YOCl in R-3m, #166 by DD-RSH-CAM with spin-orbit coupling -> calculated energy gap 7.53 eV